First-principles data

Task: estimate the PBEsol result for SrMgO2 [Pnma].
Answer: lattice constant a 5.688 Å, lattice constant b 3.397 Å, lattice constant c 10.85 Å, density 4.562 g/cm³, mean distance to the nearest neighbour 2.158 Å and shortest distance between two atoms 2.046 Å

Task: estimate the r²SCAN result for Mg substituting for Si (next to 1 Ge and 3 Si) in ordered Ge$_{0.25}$Si$_{0.75}$ [No. 156] (1 out of 27).
Answer: lattice constant a 3.877 Å, lattice constant c 6.460 Å, mean distance from the doped site to its 4 nearest neighbours 2.577 Å and change in volume per atom 1.419 %